Simulation summary

## 4H-SiC (P63mc), interstitial Mn
DD-RSH-CAM results
remark: a lower state may be missing; a further charge may be stable; this method missed its lab check
highest stable charge: 2 e

## gas-phase DEA reaction SiHF₃ + e⁻ → SiHF₂⁻ + F
ωB97M-V//ωB97X-D3(BJ) results
remark: not checked against measurements
thermochemical threshold energy at 0 K: 5.18 eV

## interstitial La in amorphous SiO₂, in charge state +1, mean value across supercells
r²SCAN+rVV10 on r²SCAN geometries results
remark: the same calculation in r2SCAN missed its lab check; a learned potential made the glass; a lower path may be missing; an electronic state is unsure; a saddle is unconfirmed
barrier to migrate 10 Å from its lowest site: 2.83 eV

## monoclinic HfO₂ (P2₁/c, No. 14), Ta interstitial defect, μ_tot(q = +4) = 1 μB, μ_tot(q = +3) = 0 μB
HSE06 + one-dimensional multiphonon theory results
remark: the spin is unsure; an unsure charge correction; other routes probably dominate; such values missed their lab check badly, and real capture can be far faster
direct multiphonon capture cross-section at 300 K (electron capture at charge +4): 6.2e-23 cm²
direct multiphonon capture cross-section at 150 K (electron capture at charge +4): 1.2e-23 cm²
direct multiphonon capture cross-section at 450 K (electron capture at charge +4): 6.1e-22 cm²
direct multiphonon capture coefficient at 300 K (electron capture at charge +4): 5.8e-16 cm³/s
activation energy of the capture cross-section near 300 K (electron capture at charge +4): 0.11 eV

## non-crystalline ZrO₂, reaction Zr-O + HCl → Zr-Cl + H-O of one molecule with one Zr-O bond, for one 2.02 Å Zr–O linkage taken as typical, its attacked Zr starting with 7 bonds to O and its outgoing O with 3 to Zr at 107° and 145° to the linkage, once the molecule has reacted
r²SCAN+rVV10 results
remark: a learned potential made the glass; other bonds change too; the molecule falls apart with no barrier; the attacked bond doesn't fully break
distance from the attacked Zr to the leaving O: 2.15 Å
distance from the attacked Zr to the molecule's Cl: 2.63 Å
distance from the molecule's Cl to the transferred H: 3.58 Å
distance from the leaving O to the transferred H: 0.98 Å

## bare TiN(100), reaction [C2H5O]* + MoCl5 → Cl* + [C2H5O]MoCl4 at a full inhibitor layer of ethanol (bound by EtOH → C2H5O* + ½ H2; 6.7 per nm²), 1.78 nm² cell, gas at 10 Pa
transition-state theory on optB88-vdW//r²SCAN+rVV10 results
remark: not checked against measurements; each molecule is taken to wait as the bound ion; from a constrained structure, not a true saddle; with estimated vibrations
log10 of the reaction probability per collision (400 °C): -11.8

## single Ru adatom on C-covered Rh(111) (θ_C = 0.25 ML)
transition-state theory on PBEsol results
remark: not checked against measurements; the search for paths was incomplete; the adatom is metastable, as it's lower once it enters or rearranges the surface; the added element's arrangement is assumed; the prefactor is assumed, and may be tenfold off
rate per path of hopping in the easiest direction (25 °C): 2.6e-20 s⁻¹
rate per path of hopping in the easiest direction (100 °C): 1.1e-13 s⁻¹
rate per path of hopping in the easiest direction (250 °C): 3.9e-06 s⁻¹
rate per path of hopping in the easiest direction (400 °C): 0.065 s⁻¹

## splitting of chemisorbed AlH(CH₃)Cl into adsorbed AlH(CH₃) and a chlorine adatom on Al-terminated RuAl(100)
r²SCAN+rVV10//rev-vdW-DF2 results
remark: this method puts whole depositions too far uphill
reaction energy (each species adsorbed separately): 0.73 eV

## first transition state in the aqueous cleavage of the Si-H bond of SiH(SiH3)2-H (a cluster model of silicon) by HF2⁻ with NH4⁺, 3 further explicit waters, etchant at 1 mol/L, its parts already together, associative path; at this point: Si-F forms and 2 H transfers
B3LYP-D4/C-PCM results
Si-H distance (bond to the leaving group): 1.485 Å
magnitude of the imaginary frequency: 136 cm-1
Si-F distance (forming bond): 2.113 Å
angle between the forming bond and the bond to the leaving group: 83 degrees

## Al(CH3CH(CH2)CH3)I2 adsorbed on Al/Sc-terminated Al3Sc(111)
detailed balance with unit sticking on optB88-vdW//rev-vdW-DF2 results
remark: the same calculation in rev-vdW-DF2 missed its lab check on binding energies; some starts fell apart, so it may be short-lived
log10 of the desorption rate constant in s⁻¹ (200 °C): -7.8
log10 of the desorption rate constant in s⁻¹ (300 °C): -3.3
log10 of the desorption rate constant in s⁻¹ (400 °C): -0.2

## [11̄00] symmetric tilt grain boundary with (224̄5) boundary plane in hcp Hf
PBEsol results
remark: the same calculation in r2SCAN missed its lab check; may depend on the cell's size; the boundary is a wide layer
grain boundary energy: 0.867 J/m²

## bare W(110) as against amorphous SiO₂ with 4.1 × 10¹⁴ OH/cm², initial uptake of bis(cyclopentadienyl)dimethylhafnium after the inhibitor acetic acid (100 Pa; a layer with a one-molecule gap in each cell wherever it stays), precursor pressure at the surface 10 Pa
transition-state theory on r²SCAN+rVV10 (no better than guessing on published processes) results
remark: this method missed its lab check on sticking probabilities; first steps on ideal surfaces, not a film's selectivity; one patch of a glass that a learned potential made; the slab has a lower form; this approach missed its lab check on selectivity; uptake on SiO2 may be too low; uptake on W(110) may be too low
log10 of the uptake rate on W(110) over that on SiO2 (150 °C): -40.2
log10 of the uptake rate on W(110) over that on SiO2 (250 °C): -32.9